* CdHg3S4 [#31], sulfur vacancy defect (Vac_S), 2a (0, 0.83, 0.13): DD-RSH-CAM (remark: further charges may be stable) (2+/0) charge transition level above the VBM 1.01 eV, (2+/0) charge transition level below the CBM 0.11 eV
* CsOH·2H2O(110) slab [#29], outermost layer 2 H (out of OH2), subsurface O2H2 (out of O2H4), half a plane of H, 2 H (out of O2H4), O (out of OH2) and OH, from the bulk band edges: hybrid DFT (HSE06) IP 6.8 eV
* GaCuPd2Sc4(0001) slab [#166], outermost layer half a plane of Cu, subsurface Sc: DFT (r2SCAN) mean in-plane tensile surface stress 1.8 N/m
* Pb3Zr5S(11-22) slab [#193], outermost layer Pb, subsurface 2 Zr: DFT (r2SCAN) vacuum work function 3.8 eV